{"compound": "O interstitial near the Si4O5N2–Si(001) interface", "system": "0.1 Å inside a-Si4O5N2 from interface 1, Si coordination number 2 (q = 0) and 2 (q = -2)", "method": "HISS", "remark": "one site in one model; a metastable level in HSE06; its rebonding leaves an atom further out short of a bond; the same calculation in HSE06 missed its lab check", "transition level above valence band of Si (-1/-2) [eV]": 1.03}
{"compound": "α-Al2O3", "system": "C_O–Cu_i center, charge 0, C1 symmetry, local vibrational mode: the highest of 2", "method": "DFT (r2SCAN)", "remark": "its lab check passed, but had no case like this", "isotope shift of the harmonic wavenumber (¹³C in place of ¹²C at the defect's C) [cm-1]": -28.9}
{"compound": "hydrogen-free silicon oxycarbide glass with 9 atomic percent carbon (simulated as Si42C10O64)", "system": "reaction Si-C + HCl → Si-Cl + H-C of one molecule with one Si-C bond, at one 1.97 Å bond picked for a low transition state, with the attacked Si bonded to 2 O and 2 C, and the leaving C to 4 Si at angles of 84°, 104° and 129° to the bond, in the product", "method": "r2SCAN+rVV10", "remark": "the glass is a bond-switching model", "distance from the attacked Si to the leaving C [Å]": 3.13, "distance from the attacked Si to the molecule's Cl [Å]": 2.15, "distance from the molecule's Cl to the transferred H [Å]": 2.02, "distance from the leaving C to the transferred H [Å]": 1.10}
{"compound": "C-type La2O3", "system": "Pd_i defect", "method": "DD-RSH-CAM", "remark": "a lower state may be missing; this method missed its lab check on levels", "zero phonon line (hole capture at charge 0) [eV]": 3.23, "relaxation energy (hole capture at charge 0) [eV]": 1.49, "emission peak if radiative (hole capture at charge 0) [eV]": 1.74, "emission width at 300 K (hole capture at charge 0) [eV]": 0.71}